## proton-coupled electron transfer [MoO$_{2}$(OH)(H$_{2}$O)$_{3}$]⁺ + e⁻ + H⁺ → [MoO(OH)$_{2}$(H$_{2}$O)$_{3}$]⁺ in water
PBE0-D3(BJ)/SMD//B3LYP-D4 with no outer waters results
remark: the same calculation in ωB97M-V/SMD missed its lab check; the method's mean absolute error on like measurements is 0.38 V
standard reduction potential on the SHE scale: 0.27 V

## aqueous half-reaction [Ru(NH3)2(H2O)4]³⁺ + e⁻ ⇌ [Ru(NH3)2(H2O)4]²⁺
LC-ωPBE-D3(BJ)/SMD//B3LYP-D4 with no outer waters and a literature proton hydration energy results
remark: the same calculation in ωB97M-V/SMD missed its lab check; the method's mean absolute error on like measurements is 0.44 V
standard reduction potential on the SHE scale: 0.50 V

## [Ti(OH)$_{3}$(H$_{2}$O)$_{3}$]⁺/⁰ couple in water
ωB97M-V/SMD//B3LYP-D4 with no outer waters and a literature proton hydration energy results
remark: this method missed its lab check; the method's mean absolute error on like measurements is 0.49 V
standard reduction potential on the SHE scale: -0.48 V

## aqueous half-reaction [Cu(OH)(H2O)5]⁺ + H⁺ + e⁻ ⇌ [Cu(H2O)4]⁺ + 2 H2O
ωB97M-V/SMD//B3LYP-D4 with no outer waters results
remark: this method missed its lab check; the method's mean absolute error on like measurements is 0.49 V
standard reduction potential on the SHE scale: 0.93 V

## aqueous half-reaction [FeCl3(H2O)3] + e⁻ ⇌ [FeCl3(H2O)3]⁻
PBE0-D3(BJ)/SMD//B3LYP-D4 with 12 explicit outer waters results
remark: the method's mean absolute error on like measurements is 0.19 V
standard reduction potential on the SHE scale: 0.74 V

## [FeCl$_{2}$(H$_{2}$O)$_{4}$]⁺/⁰ couple in water
r2SCAN-D4/SMD//B3LYP-D4 with no outer waters and a literature proton hydration energy results
remark: the same calculation in ωB97M-V/SMD missed its lab check; the method's mean absolute error on like measurements is 0.26 V
standard reduction potential on the SHE scale: 0.30 V

## aqueous half-reaction [Sn(OH)2(H2O)4]²⁺ + 2 H⁺ + 2 e⁻ ⇌ [Sn(H2O)5]²⁺ + H2O
r2SCAN-D4/SMD//B3LYP-D4 with 12 explicit outer waters results
remark: the method's mean absolute error on like measurements is 0.30 V
standard reduction potential on the SHE scale: 0.12 V

## aqueous half-reaction [Co(OH)4(H2O)2]⁻ + H⁺ + e⁻ ⇌ [Co(OH)3(H2O)]⁻ + 2 H2O
ωB97M-V/C-PCM//B3LYP-D4 with no outer waters results
remark: the same calculation in ωB97M-V/SMD missed its lab check
standard reduction potential on the SHE scale: 1.71 V

## aqueous half-reaction [CrO2F(OH)] + 2 H2O + 3 H⁺ + 3 e⁻ ⇌ [CrF(OH)2(H2O)3]
ωB97M-V/C-PCM//B3LYP-D4 with no outer waters results
remark: the same calculation in ωB97M-V/SMD missed its lab check
standard reduction potential on the SHE scale: 1.45 V

## aqueous half-reaction [Pd(OH)2(H2O)4]²⁺ + 2 H⁺ + 2 e⁻ ⇌ [Pd(H2O)4]²⁺ + 2 H2O
r2SCAN-D4/SMD//B3LYP-D4 with 12 explicit outer waters results
remark: the method's mean absolute error on like measurements is 0.30 V; a structure keeps a stray imaginary mode
standard reduction potential on the SHE scale: 1.15 V

## the aqueous half-reaction [AsO2(OH)2]⁻ + 2 H⁺ + 2 e⁻ ⇌ [AsO(OH)2]⁻ + H2O
PBE0-D3(BJ)/SMD//B3LYP-D4 with no outer waters results
remark: the same calculation in ωB97M-V/SMD missed its lab check; the method's mean absolute error on like measurements is 0.38 V
standard reduction potential on the SHE scale: 0.33 V

## the aqueous half-reaction [Cu(H2PO4)(H2O)4]⁺ + e⁻ ⇌ [Cu(H2PO4)(H2O)2] + 2 H2O, ligand, in any protonation state: phosphate
r2SCAN-D4/SMD//B3LYP-D4 with 12 explicit outer waters results
remark: the method's mean absolute error on like measurements is 0.30 V
standard reduction potential on the SHE scale: 0.08 V

## the aqueous half-reaction [RuF(OH)4(H2O)]⁻ + H⁺ + e⁻ ⇌ [RuF(OH)3(H2O)2]⁻
ωB97M-V/SMD//B3LYP-D4 with 12 explicit outer waters results
remark: the method's mean absolute error on like measurements is 0.19 V; a structure keeps a stray imaginary mode
standard reduction potential on the SHE scale: 0.81 V

## the aqueous half-reaction [Cu(NH3)4(H2O)]²⁺ + e⁻ ⇌ [Cu(NH3)4]⁺ + H2O
PBE0-D3(BJ)/SMD//B3LYP-D4 with 12 explicit outer waters results
remark: the method's mean absolute error on like measurements is 0.19 V
standard reduction potential on the SHE scale: -0.16 V

## aqueous half-reaction [VO2Cl2]⁻ + H2O + H⁺ + e⁻ ⇌ [VOCl2(OH)(H2O)]⁻
PBE0-D3(BJ)/SMD//B3LYP-D4 with 12 explicit outer waters results
remark: the method's mean absolute error on like measurements is 0.19 V
standard reduction potential on the SHE scale: 0.93 V

## the aqueous half-reaction [TeO(OH)5]⁻ + 2 H⁺ + 2 e⁻ ⇌ [TeO2(OH)(H2O)]⁻ + 2 H2O
r2SCAN-D4/SMD//B3LYP-D4 with 12 explicit outer waters results
remark: the method's mean absolute error on like measurements is 0.30 V
standard reduction potential on the SHE scale: 0.83 V

## the aqueous half-reaction [Co(C5H7O2)(H2O)4]²⁺ + e⁻ ⇌ [Co(C5H7O2)(H2O)4]⁺, ligand, in any protonation state: acetylacetonate
PBE0-D3(BJ)/SMD//B3LYP-D4 with no outer waters and a literature proton hydration energy results
remark: the same calculation in ωB97M-V/SMD missed its lab check; the method's mean absolute error on like measurements is 0.38 V; a ligand is largely a radical, so the oxidation state is only formal
standard reduction potential on the SHE scale: 1.49 V

## the aqueous half-reaction [Co(C4H4O6)(H2O)4]⁺ + e⁻ ⇌ [Co(C4H4O6)(H2O)3] + H2O, ligand, in any protonation state: L-tartrate
PBE0-D3(BJ)/SMD//B3LYP-D4 with no outer waters and a literature proton hydration energy results
remark: the same calculation in ωB97M-V/SMD missed its lab check; the method's mean absolute error on like measurements is 0.38 V
standard reduction potential on the SHE scale: 1.87 V

## the aqueous half-reaction [Cu(C3H3NS)(H2O)5]²⁺ + e⁻ ⇌ [Cu(C3H3NS)(H2O)3]⁺ + 2 H2O, ligand, in any protonation state: thiazole
ωB97M-V/SMD//B3LYP-D4 with 12 explicit outer waters results
remark: the method's mean absolute error on like measurements is 0.19 V
standard reduction potential on the SHE scale: 0.31 V

## the aqueous half-reaction [Ti(OH)4(H2O)2] + H⁺ + e⁻ ⇌ [Ti(OH)3(H2O)3]
r2SCAN-D4/SMD//B3LYP-D4 with 12 explicit outer waters results
remark: the method's mean absolute error on like measurements is 0.30 V
standard reduction potential on the SHE scale: -0.63 V

## aqueous half-reaction [MoOF2(OH)3]²⁻ + H⁺ + e⁻ ⇌ [MoF2(OH)4]²⁻
ωB97M-V/SMD//B3LYP-D4 with 12 explicit outer waters results
remark: the method's mean absolute error on like measurements is 0.19 V
standard reduction potential on the SHE scale: -0.31 V

## the aqueous half-reaction [VOF3(HF)(H2O)] + H⁺ + e⁻ ⇌ [VF4(H2O)2]
ωB97M-V/C-PCM//B3LYP-D4 with no outer waters results
remark: the same calculation in ωB97M-V/SMD missed its lab check
standard reduction potential on the SHE scale: 1.38 V

## aqueous half-reaction [TeO2(OH)4]²⁻ + 2 H⁺ + 2 e⁻ ⇌ [TeO2(OH)2]²⁻ + 2 H2O
r2SCAN-D4/SMD//B3LYP-D4 with no outer waters results
remark: the same calculation in ωB97M-V/SMD missed its lab check; the method's mean absolute error on like measurements is 0.26 V
standard reduction potential on the SHE scale: 0.75 V

## the aqueous half-reaction [Ru(OH)3(H2O)3]⁺ + H⁺ + e⁻ ⇌ [Ru(OH)2(H2O)4]⁺
r2SCAN-D4/SMD//B3LYP-D4 with no outer waters results
remark: the same calculation in ωB97M-V/SMD missed its lab check; the method's mean absolute error on like measurements is 0.26 V
standard reduction potential on the SHE scale: 0.38 V

## aqueous half-reaction [Fe(C2H3N3)(H2O)5]³⁺ + e⁻ ⇌ [Fe(C2H3N3)(H2O)5]²⁺, ligand, in any protonation state: 1,2,4-triazole
r2SCAN-D4/SMD//B3LYP-D4 with 12 explicit outer waters results
remark: the method's mean absolute error on like measurements is 0.30 V
standard reduction potential on the SHE scale: 0.59 V

## aqueous half-reaction [Ru(C2H8N2)(H2O)4]³⁺ + e⁻ ⇌ [Ru(C2H8N2)(H2O)4]²⁺, ligand, in any protonation state: ethylenediamine
PBE0-D3(BJ)/SMD//B3LYP-D4 with 12 explicit outer waters results
remark: the method's mean absolute error on like measurements is 0.19 V
standard reduction potential on the SHE scale: 0.03 V

## aqueous half-reaction [MoO4]²⁻ + 2 H2O + H⁺ + e⁻ ⇌ [MoO(OH)5]²⁻
ωB97M-V/SMD//B3LYP-D4 with 12 explicit outer waters results
remark: the method's mean absolute error on like measurements is 0.19 V
standard reduction potential on the SHE scale: -0.42 V

## the aqueous half-reaction [RuO4(OH)]⁻ + H⁺ + e⁻ ⇌ [RuO4]⁻ + H2O
ωB97M-V/SMD//B3LYP-D4 with 12 explicit outer waters results
remark: the method's mean absolute error on like measurements is 0.19 V; a relaxation didn't converge
standard reduction potential on the SHE scale: 2.42 V

## aqueous half-reaction [Cr(OH)(H2O)5]²⁺ + e⁻ ⇌ [Cr(OH)(H2O)4]⁺ + H2O
r2SCAN-D4/SMD//B3LYP-D4 with 12 explicit outer waters results
remark: the method's mean absolute error on like measurements is 0.30 V
standard reduction potential on the SHE scale: -1.03 V

## aqueous half-reaction [Ni(OH)3(H2O)3] + H⁺ + e⁻ ⇌ [Ni(OH)2(H2O)4]
r2SCAN-D4/SMD//B3LYP-D4 with 12 explicit outer waters results
remark: the method's mean absolute error on like measurements is 0.30 V
standard reduction potential on the SHE scale: 1.34 V

## aqueous half-reaction [Cr(H2O)6]³⁺ + e⁻ ⇌ [Cr(H2O)6]²⁺
LC-ωPBE-D3(BJ)/SMD//B3LYP-D4 with no outer waters and a literature proton hydration energy results
remark: the same calculation in ωB97M-V/SMD missed its lab check; the method's mean absolute error on like measurements is 0.44 V
standard reduction potential on the SHE scale: 0.46 V

## aqueous half-reaction [IrCl2(H2O)4]²⁺ + e⁻ ⇌ [IrCl2(H2O)4]⁺
PBE0-D3(BJ)/SMD//B3LYP-D4 with 12 explicit outer waters results
remark: the method's mean absolute error on like measurements is 0.19 V
standard reduction potential on the SHE scale: 1.36 V